Calculated properties

ZnBe3TeO7 [R3m] by r²SCAN => net magnetic moment 0.00 μB per atom
ZnBe2N2 [P-3m1] by HSE06 => net magnetic moment 0.00 μB per atom
germanium selenide [P63mc] by r²SCAN+rVV10 => net magnetic moment 0.00 μB per atom
PtGa [Pm-3m] by r²SCAN => net magnetic moment 0.00 μB per atom